Calculations on CaTmIn₆ (P4/mmm, #123) with r²SCAN yield a B0 of 51 GPa. With HSE06 with spin-orbit coupling, we obtain for SrMg₂Bi₂ (P3̄m1, #164) a HSE06 direct–fundamental gap difference including SOC of 0.00 eV and a HSE06 band gap reduction due to spin-orbit coupling of 0.65 eV. Calculations on the (010) CuSn₂As₃ surface (Cc, #9) with RPBE (remark: on (010), C next to As, O to As and Sn) yield a DFT-RPBE CO₂ dissociation barrier starting from the gas-phase molecule of 1.964 eV, a final-state energy EFS for CO₂ dissociation (adjacent fragments, RPBE) of 1.75 eV and a DFT-RPBE transition state energy for dissociative chemisorption of CO₂ of 1.96 eV. With the study of adsorption in HSE06 (starting from r2SCAN's structures), we obtain for the (131) NiPt₅ surface (Cmmm, #65) an E_ads(H) from HSE06 of -0.61 eV, a HSE06 adsorption energy of CO of -1.787 eV and a HSE06 adsorption energy difference E_ads(H) − E_ads(CO) of 1.18 eV. Calculations on η-TiNi3 (P63/mmc) with r²SCAN yield a magnetic moment per atom of 0.00 μ_B/atom. Calculations on Zr₄TiN₅ (C2/m, #12) with r²SCAN yield a shear elastic modulus of 157 GPa and an elastic modulus (E) of 393 GPa. With HSE06+MBD-FI (on r2SCAN+D4's structures), we obtain for TaBSe (R3̄m, #166) (scheme: MBD-FI, parts: layers) an E_exf (HSE06+MBD-FI) of 22.6 meV/Å^2. Calculations on Cu₆InGe (Pmm2, #25) with r2SCAN+rVV10 yield a B0 of 141 GPa.